Relaxed structures from a DFT study of Zn on Al's site near the interface of amorphous Al2O3 on amorphous In3GaZn2O8

They can include metastable forms and reference structures, such as a clean host or a free molecule. Learned potentials proposed many of the starting structures, and made any amorphous part.

A periodic cell (Al51Ga10In30O158Zn21, charge -1), relaxed in r2SCAN:
270
Lattice="11 0 0 0 11 0 0 0 26.1985" pbc="T T T"
O 7.538 9.476 0.242
O 0.318 10.069 0.206
In 8.217 3.519 0.409
O 5.52 7.168 0.63
In 2.539 3.732 0.671
Zn 6.967 0.248 0.828
Zn 3.595 0.325 0.783
O 9.219 5.174 1.011
Ga 5.716 5.274 1.062
In 3.44 7.445 1.112
In 9.389 9.097 1.095
O 5.96 3.184 1.157
O 1.292 7.731 1.156
O 3.84 5.212 1.422
In 0.084 6.014 1.441
O 9.153 2.223 1.697
Zn 0.026 2.371 1.656
O 3.264 9.661 1.738
O 3.282 2.02 1.909
Zn 1.328 9.725 1.963
O 1.022 3.938 2.273
O 5.852 0.099 2.411
O 9.454 7.469 2.4
O 0.855 0.753 2.583
O 8.848 10.517 2.559
Zn 8.459 5.708 2.736
In 5.319 2.101 2.802
O 6.526 5.636 2.751
O 3.917 7.25 3.162
Zn 4.135 5.191 3.438
Ga 2.337 1.517 3.474
Zn 8.858 2.724 3.526
Ga 10.3 0.043 3.566
O 0.58 6.478 3.601
O 0.242 9.406 3.626
In 4.283 9.436 3.568
O 7.154 1.958 3.926
O 9.443 4.493 4.022
Ga 10.204 7.701 4.117
In 7.264 10.688 4.144
O 4.727 3.526 4.192
O 6.159 8.906 4.189
O 3.588 0.375 4.253
In 0.657 4.402 4.325
Zn 2.311 7.099 4.316
O 10.044 1.518 4.575
In 6.442 6.879 4.596
O 2.661 5.266 4.83
O 1.79 2.561 4.879
O 8.556 7.131 4.995
O 2.95 8.718 5.201
Zn 1.179 9.468 5.378
O 8.916 10.166 5.5
In 6.323 2.884 5.62
O 6.877 4.996 5.678
O 10.876 8.059 5.879
Zn 4.333 0.496 6.04
O 6.371 0.468 5.965
In 8.983 4.943 6.098
In 3.145 3.889 6.229
O 5.111 6.877 6.232
O 0.141 4.833 6.303
In 9.175 1.044 6.457
Zn 1.212 1.558 6.515
O 4.538 2.367 6.599
O 8.123 2.933 6.738
In 8.929 8.401 6.837
O 1.199 10.637 6.857
Zn 0.4 6.547 7.093
In 3.901 8.255 7.105
Zn 5.866 5.466 7.317
O 10.63 2.055 7.409
O 9.379 6.404 7.64
O 4.32 10.294 7.588
O 2.155 2.781 7.729
O 1.818 7.736 7.834
O 7.153 8.697 7.87
In 6.46 10.735 7.98
O 4.185 4.682 8.081
Ga 0.974 9.445 8.216
O 8.395 0.511 8.348
In 4.022 2.503 8.703
O 10.211 9.105 8.722
O 5.979 1.679 8.909
In 7.804 2.76 8.869
O 6.846 4.807 8.886
In 0.37 2.976 9.084
O 4.383 8.015 9.189
Zn 8.678 5.56 9.274
O 9.476 3.824 9.619
Zn 2.336 7.477 9.794
In 6.581 8.096 9.808
O 1.876 9.583 9.828
In 4.021 10.069 9.89
O 3.309 1.027 10
In 4.868 5.138 10.067
O 6.155 10.141 10.136
In 9.293 0.067 10.159
O 10.954 1.222 10.216
O 1.875 3.685 10.326
O 8.52 7.212 10.335
Ga 10.181 8.034 10.301
O 0.543 6.855 10.514
Zn 1.55 0.357 10.654
O 4.659 3.189 10.735
O 7.994 1.631 10.849
Zn 5.985 1.536 10.92
O 3.225 6.271 11.047
O 6.009 6.506 11.075
O 9.931 9.522 11.449
Ga 3.003 2.703 11.536
In 1.41 5.264 11.731
O 3.831 9.499 11.993
In 9.072 2.896 12.087
Zn 7.913 6.413 12.117
O 2.133 1.23 12.309
O 10.838 3.918 12.346
O 7.841 4.537 12.324
In 4.499 7.426 12.32
O 5.394 1.076 12.679
O 2.819 4.03 12.803
O 6.289 8.388 12.764
Zn 5.707 10.208 12.893
O 10.059 1.28 13.243
Ga 9.982 9.016 13.251
O 8.85 7.588 13.366
Ga 0.856 1.431 13.582
O 0.721 8.472 13.623
In 2.562 9.583 13.63
O 0.974 5.702 13.915
Al 0.034 4.237 14.041
O 3.372 7.6 14.022
Ga 5.917 2.051 14.14
O 7.756 2.311 14.21
Zn 7.539 4.394 14.251
Zn 3.723 4.46 14.344
O 5.463 3.774 14.382
In 7.22 8.119 14.648
O 1.367 10.988 14.593
O 0.923 2.873 14.712
O 6.5 10.227 14.704
Al 0.916 7.179 14.799
O 9.534 9.907 14.826
O 9.587 4.551 14.957
In 9.093 0.997 15.134
O 7.056 5.988 15.156
O 3.108 9.471 15.754
O 5.26 1.491 15.884
O 4.003 5.797 15.864
O 10.399 7.251 15.872
Al 3.655 7.707 15.87
O 5.535 7.751 16.077
O 1.951 6.982 16.2
Al 6.163 10.981 16.218
O 2.93 3.56 16.337
Al 10.023 5.58 16.292
Al 5.736 5.895 16.308
Al 9.809 8.915 16.296
Al 1.813 10.569 16.284
Al 1.149 2.743 16.485
O 10.316 2.118 16.704
Al 2.394 5.284 16.669
O 8.128 8.542 16.693
O 7.807 0.433 16.785
Al 4.552 2.874 16.836
O 0.578 4.598 16.808
O 1.949 1.206 16.903
O 0.294 9.747 16.969
O 5.69 4.232 17.177
O 5.516 9.89 17.445
O 8.898 5.013 17.536
Al 6.57 8.309 17.506
Al 9.443 3.309 17.6
O 3.807 7.804 17.921
O 7.785 2.84 17.985
O 6.643 6.406 17.985
Al 7.162 4.554 18.109
O 2.579 10.328 18.244
Al 4.077 9.46 18.338
Al 7.801 1.148 18.378
O 4.196 2.079 18.399
O 2.494 5.359 18.45
Al 2.526 1.219 18.669
Al 0.816 9.662 18.692
O 1.353 2.688 18.771
Al 2.678 7.016 18.974
O 6.393 0.579 19.228
Al 1.149 4.44 19.203
O 1.281 8.028 19.192
O 10.075 3.453 19.263
O 6.786 8.569 19.288
O 10.133 9.124 19.32
O 9.273 0.888 19.36
O 10.982 5.752 19.437
O 0.752 0.262 19.58
Al 10.851 1.866 19.569
Al 7.173 6.845 19.706
Al 5.03 1.61 19.944
O 7.451 4.795 19.89
Al 10.626 7.466 19.926
Al 9.371 5.05 19.978
O 8.894 6.832 20.046
O 4.481 9.419 20.167
Al 6.319 10.022 20.323
Al 9.427 10.375 20.285
O 3.308 0.981 20.387
O 3.373 6.817 20.581
O 5.88 6.447 20.893
O 5.864 2.892 20.962
O 1.817 4.356 20.951
O 7.92 10.251 21.099
O 0.416 1.949 21.295
Al 6.097 4.69 21.323
Al 4.769 7.827 21.305
O 5.501 0.432 21.423
Al 0.91 0.228 21.486
Al 3.752 10.58 21.472
O 0.121 7.442 21.638
O 2.048 9.876 21.559
O 9.802 4.667 21.657
Al 2.916 5.555 21.707
O 10.364 10.449 21.76
O 6.106 8.838 22
Al 1.338 3.126 22.135
O 4.322 4.609 22.235
Al 6.448 1.739 22.296
Al 1.664 8.189 22.41
Al 0.063 5.785 22.566
O 3.566 8.275 22.61
O 8.118 2.308 22.693
Al 7.505 9.602 22.681
O 7.137 4.88 22.84
O 1.834 6.33 22.857
O 2.729 2.436 23.029
Al 8.771 4.107 22.993
O 3.929 10.93 23.309
O 0.594 4.072 23.368
Al 10.394 10.013 23.45
O 0.974 0.455 23.45
Al 4.104 3.429 23.54
O 8.928 8.909 23.478
O 6.995 0.101 23.598
O 5.548 2.418 23.699
O 9.758 5.905 23.792
Al 2.61 0.879 23.908
O 0.699 8.834 23.867
O 4.934 6.43 24.11
Al 4.085 7.908 24.234
Al 8.47 1.486 24.259
Al 6.489 5.77 24.252
Al 9.177 7.394 24.438
Al 5.365 10.803 24.357
O 9.781 0.329 24.579
O 9.293 3.366 24.609
O 5.327 9.101 24.831
O 7.483 7.128 24.852
Al 0.018 3.851 25
O 3.962 3.391 25.317
Al 0.486 0.611 25.377
O 2.757 8.052 25.358
O 2.306 0.625 25.58
Al 5.637 2.578 25.611
O 6.547 4.613 25.588
Al 0.965 8.414 25.634
O 7.412 1.784 25.662
O 5.139 0.767 25.828
O 10.21 7.782 25.798
O 0.408 2.329 25.879
Al 6.489 8.223 25.85
O 0.985 4.954 25.985

A periodic cell (Al51Ga10In30O158Zn21, net moment 1 μB), relaxed in r2SCAN:
270
Lattice="11 0 0 0 11 0 0 0 26.1985" pbc="T T T"
O 7.54 9.483 0.24
O 0.326 10.075 0.212
In 8.237 3.531 0.386
In 2.547 3.747 0.643
O 5.538 7.168 0.628
Zn 6.946 0.247 0.815
Zn 3.592 0.339 0.773
O 9.222 5.189 1.012
Ga 5.721 5.274 1.05
O 5.963 3.196 1.146
In 3.463 7.455 1.112
In 9.397 9.121 1.068
O 1.312 7.744 1.167
O 3.844 5.221 1.421
In 0.081 6.043 1.405
Zn 0.037 2.423 1.625
O 9.169 2.247 1.7
O 3.263 9.675 1.736
O 3.273 2.036 1.91
Zn 1.329 9.729 1.967
O 1.035 3.973 2.271
O 5.836 0.108 2.419
O 9.434 7.504 2.393
O 0.85 0.799 2.569
O 8.837 10.534 2.555
O 6.522 5.635 2.748
Zn 8.453 5.736 2.716
In 5.316 2.118 2.777
O 3.931 7.26 3.175
Zn 4.099 5.177 3.429
Ga 10.303 0.104 3.505
Ga 2.321 1.561 3.48
Zn 8.844 2.742 3.519
O 0.553 6.512 3.602
O 0.224 9.451 3.632
In 4.265 9.463 3.567
O 7.143 1.976 3.926
O 9.425 4.51 4.015
Ga 10.182 7.741 4.102
In 7.246 10.711 4.132
O 4.686 3.51 4.188
O 6.13 8.936 4.223
O 3.524 0.376 4.263
In 0.627 4.438 4.309
Zn 2.291 7.119 4.279
In 6.396 6.891 4.549
O 10.026 1.524 4.591
O 2.634 5.286 4.83
O 1.748 2.582 4.912
O 8.526 7.135 4.987
O 2.895 8.732 5.197
Zn 1.14 9.52 5.39
O 8.831 10.187 5.546
In 6.264 2.883 5.609
O 6.837 4.999 5.652
O 10.824 8.106 5.887
Zn 4.27 0.505 6.034
O 6.309 0.519 5.956
In 8.939 4.98 6.066
In 3.071 3.909 6.244
O 5.099 6.895 6.217
O 0.101 4.863 6.297
In 9.135 1.071 6.452
Zn 1.133 1.623 6.559
O 4.454 2.377 6.611
O 8.07 2.957 6.741
In 8.867 8.409 6.8
O 1.129 10.688 6.884
Zn 0.354 6.58 7.065
In 3.85 8.243 7.066
Zn 5.838 5.469 7.276
O 10.543 2.118 7.465
O 4.288 10.271 7.564
O 9.328 6.419 7.658
O 2.073 2.851 7.818
O 1.745 7.774 7.855
O 7.117 8.733 7.857
In 6.415 10.757 7.943
O 4.136 4.712 8.037
Ga 0.916 9.497 8.243
O 8.34 0.55 8.351
In 3.974 2.498 8.702
In 7.751 2.767 8.843
O 10.152 9.179 8.791
O 5.931 1.699 8.916
O 6.797 4.819 8.88
In 0.298 3.014 9.141
O 4.357 7.972 9.153
Zn 8.606 5.595 9.28
In 6.526 8.113 9.749
O 9.37 3.837 9.784
Zn 2.226 7.49 9.784
In 3.953 10.012 9.836
O 3.316 0.965 9.928
O 1.808 9.59 9.87
In 4.776 5.212 9.983
In 9.305 0.068 10.12
O 6.078 10.155 10.135
O 10.957 1.225 10.238
Ga 10.113 8.088 10.344
O 8.455 7.262 10.352
O 1.63 3.829 10.513
O 0.451 6.894 10.604
Zn 1.597 0.443 10.684
O 4.506 3.276 10.698
Zn 5.909 1.375 10.856
O 7.939 1.588 10.852
O 3.145 6.317 11.021
O 5.963 6.515 11.042
O 9.866 9.548 11.525
Ga 2.925 2.941 11.618
In 1.349 5.425 11.878
In 8.882 3.012 11.957
O 3.786 9.469 12.002
Zn 7.788 6.623 12.146
O 2.205 1.391 12.305
In 4.483 7.402 12.282
O 7.986 4.769 12.494
O 5.379 1.088 12.651
O 10.715 3.422 12.71
O 6.272 8.39 12.762
Zn 5.583 10.209 12.846
O 2.771 4.229 12.924
O 10.205 1.258 13.342
Ga 9.953 9.036 13.313
O 8.767 7.643 13.51
In 2.509 9.398 13.648
Ga 1.031 1.491 13.669
O 0.645 8.377 13.723
O 0.524 5.666 13.839
O 3.407 7.45 13.997
Ga 5.956 1.99 14.129
O 7.812 2.301 14.128
O 5.508 3.76 14.238
Al 10.912 4.106 14.32
Zn 7.384 4.342 14.253
Zn 3.765 4.433 14.469
O 1.452 10.943 14.556
In 7.151 8.372 14.665
O 6.383 10.344 14.696
O 1.038 2.876 14.864
Al 0.666 7.044 14.894
O 9.497 9.99 14.853
In 9.157 1.109 15.264
O 9.588 4.391 15.449
O 7.328 5.888 15.467
O 3.083 9.325 15.727
O 5.339 1.546 15.899
O 10.194 7.269 15.897
Al 3.634 7.592 15.859
O 4.078 5.764 15.965
O 5.596 7.706 16.02
Al 8.988 5.971 16.107
O 1.894 6.775 16.094
Al 6.173 0.02 16.285
O 3.067 3.519 16.342
Al 9.788 8.993 16.336
Al 1.875 10.498 16.272
Al 5.785 5.895 16.476
Al 1.292 2.625 16.642
O 8.1 8.531 16.683
O 7.841 0.414 16.796
O 10.436 2.032 16.754
Al 2.415 5.177 16.752
O 2.141 1.112 16.872
Al 4.626 2.848 16.926
O 0.327 9.727 16.941
O 0.713 4.332 17.085
O 5.782 4.194 17.231
Al 9.798 3.638 17.3
O 5.506 9.862 17.442
Al 6.558 8.308 17.543
O 8.9 5.227 17.719
O 8.066 2.909 17.794
O 3.799 7.748 17.876
O 6.6 6.45 18.04
Al 7.275 4.455 18.17
O 2.607 10.25 18.235
Al 7.929 1.26 18.345
O 4.258 2.026 18.432
Al 4.091 9.39 18.367
O 2.56 5.327 18.496
Al 2.592 1.126 18.703
O 1.464 2.574 18.745
Al 0.839 9.64 18.683
Al 2.691 6.981 19.003
O 10.239 3.519 19.149
Al 1.091 4.393 19.083
O 6.498 0.643 19.191
O 1.315 8.027 19.191
O 6.834 8.591 19.294
O 10.139 9.124 19.268
O 9.329 0.908 19.369
O 0.793 0.229 19.547
Al 10.891 1.869 19.49
O 0.049 5.797 19.466
Al 7.203 6.855 19.744
O 7.473 4.753 19.917
Al 9.429 5.069 19.905
Al 10.645 7.475 19.93
Al 5.089 1.581 19.967
O 8.912 6.843 20.072
O 4.524 9.386 20.161
Al 6.373 10.043 20.313
Al 9.458 10.38 20.268
O 3.36 0.92 20.393
O 3.418 6.818 20.59
O 1.828 4.326 20.899
O 5.918 6.437 20.913
O 5.89 2.871 20.979
O 7.961 10.254 21.101
O 0.435 1.931 21.241
Al 6.121 4.673 21.333
Al 4.81 7.807 21.338
Al 0.936 0.22 21.449
O 5.556 0.403 21.397
Al 3.782 10.525 21.486
O 9.819 4.661 21.609
O 0.127 7.475 21.643
O 2.068 9.862 21.552
Al 2.92 5.515 21.657
O 10.402 10.426 21.735
O 6.145 8.831 22.009
Al 1.345 3.116 22.086
O 4.341 4.601 22.22
Al 6.486 1.718 22.307
Al 1.682 8.183 22.403
Al 0.077 5.781 22.512
O 3.593 8.301 22.612
O 8.15 2.304 22.688
Al 7.541 9.604 22.682
O 7.162 4.868 22.842
O 1.854 6.32 22.809
O 2.736 2.428 23.004
Al 8.804 4.108 22.96
O 0.606 4.059 23.33
O 3.961 10.939 23.3
O 0.982 0.448 23.432
Al 10.435 10.023 23.433
Al 4.114 3.415 23.516
O 8.963 8.919 23.487
O 7.012 0.106 23.593
O 5.562 2.406 23.694
O 9.786 5.899 23.762
Al 2.62 0.873 23.881
O 0.729 8.836 23.873
O 4.972 6.448 24.091
Al 6.52 5.772 24.241
Al 4.105 7.913 24.233
Al 8.503 1.502 24.26
Al 9.213 7.389 24.421
Al 5.385 10.809 24.36
O 9.805 0.334 24.577
O 9.314 3.371 24.599
O 5.339 9.108 24.839
O 7.518 7.127 24.85
Al 0.041 3.859 24.963
O 3.974 3.395 25.299
Al 0.502 0.617 25.367
O 2.776 8.039 25.362
O 2.321 0.616 25.558
Al 5.652 2.589 25.595
O 6.56 4.618 25.582
Al 0.988 8.417 25.631
O 7.43 1.793 25.659
O 5.157 0.772 25.837
O 10.238 7.766 25.802
Al 6.509 8.218 25.837
O 0.439 2.343 25.863
O 0.991 4.963 25.967

A periodic cell (Al51Ga10In30O158Zn21, net moment 1 μB), relaxed in r2SCAN:
270
Lattice="11 0 0 0 11 0 0 0 26.1985" pbc="T T T"
O 7.535 9.474 0.244
O 0.327 10.065 0.208
In 8.246 3.522 0.38
In 2.544 3.728 0.644
O 5.542 7.159 0.64
Zn 6.936 0.241 0.807
Zn 3.598 0.323 0.768
O 9.214 5.183 1.022
Ga 5.722 5.263 1.052
In 3.46 7.44 1.104
In 9.392 9.107 1.071
O 5.959 3.187 1.152
O 1.306 7.727 1.165
O 3.842 5.204 1.419
In 0.08 6.023 1.415
Zn 0.036 2.403 1.624
O 9.167 2.237 1.702
O 3.263 9.66 1.737
O 3.279 2.018 1.916
Zn 1.327 9.714 1.96
O 1.03 3.954 2.278
O 5.841 0.102 2.423
O 9.427 7.494 2.404
O 0.845 0.775 2.571
O 8.842 10.518 2.565
Zn 8.444 5.725 2.724
In 5.321 2.112 2.789
O 6.511 5.614 2.765
O 3.923 7.238 3.169
Zn 4.097 5.159 3.419
Ga 10.306 0.081 3.522
Ga 2.323 1.527 3.474
Zn 8.848 2.724 3.522
O 0.543 6.487 3.614
O 0.228 9.426 3.635
In 4.263 9.433 3.569
O 7.146 1.961 3.939
O 9.42 4.494 4.023
Ga 10.175 7.722 4.111
In 7.245 10.686 4.131
O 4.684 3.499 4.216
O 6.13 8.909 4.223
O 3.523 0.344 4.271
In 0.618 4.409 4.323
Zn 2.287 7.094 4.275
O 10.03 1.507 4.606
In 6.382 6.865 4.57
O 2.622 5.262 4.822
O 1.752 2.548 4.904
O 8.515 7.106 4.999
O 2.918 8.684 5.209
Zn 1.157 9.468 5.376
O 8.84 10.153 5.539
In 6.293 2.846 5.637
O 6.826 4.964 5.682
O 10.824 8.074 5.898
Zn 4.276 0.466 6.04
O 6.321 0.486 5.968
In 8.927 4.981 6.07
In 3.123 3.868 6.191
O 0.077 4.803 6.329
O 5.108 6.879 6.256
In 9.128 1.036 6.457
Zn 1.179 1.548 6.538
O 4.479 2.337 6.619
O 8.124 2.935 6.763
In 8.854 8.391 6.811
O 1.26 10.614 6.871
Zn 0.348 6.542 7.077
In 3.845 8.223 7.101
Zn 5.842 5.448 7.316
O 10.625 1.795 7.594
O 4.282 10.255 7.592
O 9.331 6.418 7.664
O 2.076 2.856 7.751
O 1.743 7.733 7.884
O 7.113 8.707 7.893
In 6.389 10.731 7.976
O 4.141 4.681 8.06
Ga 0.93 9.46 8.233
O 8.306 0.517 8.345
In 3.961 2.494 8.696
O 10.156 9.183 8.801
O 5.917 1.682 8.932
In 7.75 2.755 8.872
O 6.803 4.799 8.912
In 0.329 3.03 9.067
O 4.327 7.975 9.204
Zn 8.623 5.572 9.286
O 9.428 3.823 9.679
Zn 2.232 7.468 9.825
In 6.499 8.092 9.788
O 3.191 0.997 9.906
O 1.769 9.618 9.884
In 3.92 10.055 9.876
In 4.75 5.178 10.024
In 9.29 0.019 10.076
O 6.051 10.131 10.161
O 8.454 7.236 10.361
Ga 10.119 8.064 10.355
O 10.796 1.377 10.458
O 1.663 3.762 10.48
O 0.465 6.888 10.623
Zn 1.466 0.459 10.666
O 4.537 3.223 10.712
O 7.948 1.604 10.844
Zn 5.928 1.501 10.9
O 3.144 6.283 11.063
O 5.973 6.455 11.094
O 9.859 9.528 11.523
Ga 2.926 2.847 11.593
In 9.333 2.681 11.893
In 1.302 5.353 11.904
O 3.799 9.468 12.009
Zn 7.787 6.628 12.156
O 2.137 1.327 12.3
In 4.477 7.395 12.309
O 8.087 4.675 12.427
O 10.546 4.144 12.572
O 5.356 1.097 12.656
O 6.3 8.377 12.744
Zn 5.612 10.213 12.813
O 2.793 4.146 12.882
O 10.152 1.275 13.315
Ga 9.975 9.027 13.323
O 8.8 7.599 13.506
Ga 0.948 1.423 13.662
In 2.532 9.442 13.664
O 0.668 8.405 13.752
O 0.855 5.695 14.047
O 3.421 7.505 14.029
Ga 5.951 2.034 14.109
O 5.581 3.837 14.131
O 7.792 2.287 14.192
Al 10.937 4.244 14.291
Zn 7.532 4.266 14.296
Zn 3.796 4.448 14.407
O 1.436 10.943 14.592
In 7.185 8.389 14.658
O 6.384 10.338 14.675
O 0.962 2.895 14.752
O 9.459 9.937 14.867
Al 0.76 7.124 14.988
In 9.175 1.076 15.213
O 9.574 4.455 15.397
O 7.338 5.895 15.419
O 3.126 9.382 15.744
O 5.319 1.567 15.867
O 4.08 5.78 15.922
O 10.235 7.29 15.924
Al 3.669 7.638 15.885
O 5.611 7.717 16.005
Al 8.987 6.029 16.105
O 1.948 6.897 16.238
Al 6.173 0.041 16.254
O 3.058 3.537 16.27
Al 1.891 10.525 16.298
Al 5.794 5.896 16.426
Al 9.791 8.996 16.366
Al 1.268 2.653 16.537
O 10.435 2.059 16.704
Al 2.424 5.209 16.719
O 8.109 8.48 16.694
O 7.845 0.411 16.776
O 2.127 1.16 16.863
Al 4.605 2.864 16.9
O 0.333 9.75 16.947
O 0.722 4.346 17.041
O 5.782 4.197 17.182
Al 9.788 3.647 17.276
O 5.519 9.886 17.426
Al 6.543 8.307 17.535
O 8.898 5.237 17.694
O 8.059 2.922 17.774
O 3.86 7.777 17.897
O 6.595 6.438 18.018
Al 7.266 4.471 18.146
O 2.611 10.289 18.223
Al 7.931 1.268 18.319
O 4.258 2.058 18.416
Al 4.102 9.43 18.361
O 2.579 5.327 18.472
Al 2.59 1.173 18.692
Al 0.846 9.656 18.685
O 1.461 2.597 18.773
Al 2.705 6.992 18.97
O 10.231 3.531 19.123
Al 1.105 4.403 19.062
O 6.5 0.66 19.178
O 1.332 8.045 19.186
O 6.821 8.589 19.285
O 10.142 9.131 19.256
O 9.33 0.921 19.351
O 0.057 5.805 19.441
Al 10.893 1.888 19.491
O 0.786 0.238 19.556
Al 7.203 6.852 19.726
O 7.469 4.767 19.898
Al 9.434 5.075 19.885
Al 10.653 7.481 19.913
Al 5.096 1.602 19.95
O 8.917 6.848 20.049
O 4.525 9.415 20.156
Al 6.376 10.057 20.299
Al 9.466 10.394 20.254
O 3.37 0.946 20.378
O 3.418 6.828 20.57
O 1.826 4.343 20.895
O 5.92 6.45 20.907
O 5.891 2.89 20.97
O 7.965 10.256 21.084
O 0.425 1.94 21.249
Al 6.122 4.688 21.326
Al 4.807 7.823 21.317
O 5.564 0.423 21.389
Al 0.931 0.23 21.452
Al 3.788 10.557 21.473
O 9.821 4.667 21.592
Al 2.922 5.531 21.646
O 0.131 7.481 21.628
O 2.078 9.882 21.554
O 10.4 10.427 21.732
O 6.139 8.845 22.002
Al 1.349 3.128 22.077
O 4.34 4.614 22.219
Al 6.484 1.74 22.296
Al 1.685 8.189 22.393
Al 0.079 5.786 22.498
O 3.593 8.29 22.607
O 8.15 2.309 22.685
Al 7.542 9.608 22.666
O 7.164 4.873 22.837
O 1.852 6.327 22.803
O 2.736 2.432 22.999
Al 8.812 4.12 22.955
O 0.605 4.064 23.326
O 3.967 10.946 23.292
O 0.983 0.45 23.435
Al 10.429 10.016 23.428
Al 4.112 3.424 23.513
O 8.957 8.915 23.477
O 7.019 0.104 23.591
O 5.563 2.417 23.689
O 9.779 5.902 23.744
Al 2.624 0.877 23.878
O 0.726 8.833 23.867
O 4.966 6.436 24.117
Al 8.494 1.488 24.249
Al 6.518 5.764 24.243
Al 4.1 7.904 24.228
Al 9.207 7.387 24.414
Al 5.389 10.801 24.351
O 9.802 0.327 24.572
O 9.317 3.374 24.597
O 5.334 9.101 24.839
O 7.514 7.12 24.852
Al 0.046 3.847 24.958
O 3.97 3.387 25.299
Al 0.504 0.607 25.358
O 2.771 8.032 25.36
O 2.325 0.61 25.556
Al 5.653 2.588 25.593
O 6.559 4.605 25.584
Al 0.982 8.407 25.626
O 7.43 1.79 25.655
O 5.161 0.765 25.831
O 10.23 7.761 25.797
Al 6.503 8.209 25.837
O 0.441 2.331 25.863
O 0.987 4.949 25.972
